First-principles data

C vacancy near the interface of SiO2 on 4H-SiC(11-20), 0.8 Å into the 4H-SiC from interface 2, at a site bonded to 1 O + 3 Si; HSE06 hybrid DFT (remark: one site in one model; a charge may be bound only by the small cell); spin-only total magnetic moment of the supercell, charge state -3 1 μ_B; minimum O-Si distance across the vacancy (q = -3) 1.74 angstrom; largest local magnetic moment by Hirshfeld analysis, on Si, charge state -3 0.17 μ_B